Simulation summary

Compound	System	Method	Remark	Result
orthorhombic Pca2_1 HfO2 with Gd and Ti on 6.25% and 3.12% of the cation sites and compensating V_O on 1.56% of the O sites	stress-free, Hf29Gd2TiO63 SQS supercell, one configuration	LDA	not checked against measurements	mean high-frequency relative permittivity 5.16
short-circuited RhAl(110)/Hf0.5Zr0.5O2(001)/RhAl(110) capacitor with a ferroelectric Pca2_1 film	8 cation planes thick, ordered alloy, CsCl-type RhAl strained to fit the film, abrupt single-domain model, polarization counted from cubic fluorite, polarized from bottom to top, with one O vacancy in the outermost layer at the bottom interface, one per 79 Å², neutral cell	LDA on r²SCAN+rVV10 geometries	not checked against measurements	vacancy formation energy E_f (O2 reference at 0 K, no correction) 3.62 eV
bare TiN(100)	MoF6 adsorbed on a full inhibitor layer of ethanol (bound by EtOH → C2H5O* + ½ H2; 6.7 per nm²), 1.78 nm² cell	transition-state theory on rev-vdW-DF2//r²SCAN+rVV10	not checked against measurements; each molecule is taken to wait as the bound ion; it binds more strongly between the inhibitors; its electronic state is in doubt; the adsorbed precursor is ionized, so this holds only at about one per cell; with estimated vibrations	Arrhenius Ea for molecular desorption at 400 °C 1.12 eV; log10 k_des (k_des in s⁻¹) for desorption of the intact molecule at 250 °C 4.5; log10 k_des (k_des in s⁻¹) for desorption of the intact molecule at 400 °C 6.9; log10 k_des (k_des in s⁻¹) for desorption of the intact molecule at 550 °C 8.4
loss of hydrogen to the surface, cyclo[CCHCHCHCHCH]* → cyclo[CCCHCHCHCH]* + H*, on Si-terminated C54-TiSi2(111)	-	rev-vdW-DF2	-	C–H distance in the transition state, breaking bond 1.56 Å; magnitude of the TS imaginary frequency with the slab atoms held fixed 896 cm⁻¹; net Bader charge on the adsorbate in the activated complex -1.30 e; ZPE(TS) − ZPE(reactant state) -0.18 eV